Calculated properties

PET-OMat-S (machine-learned potential) run on Ni₃Pd₃Mn₂ (space group P4mm, #99) finished: bulk modulus B = 149 GPa
r2SCAN meta-GGA run on CsO₃Cl (space group Pnma, #62) (remark: doubtful) finished: hole effective mass (harmonic mean over directions) = 5.681 m_0
DFT-LDA run on MoSeTe (space group P6̄m2, #187) finished: CBM effective mass = 0.70 m_0
r2SCAN meta-GGA run on Al₃InP₂As₂ (space group Pmm2, #25), -0.8% uniaxial strain parallel to [100] finished: hole effective mass (harmonic mean over directions) = 0.293 m_0, E_strained − E_unstrained = 0.546 meV atom⁻¹, stress along the uniaxial loading direction (positive for tension) = -0.947 GPa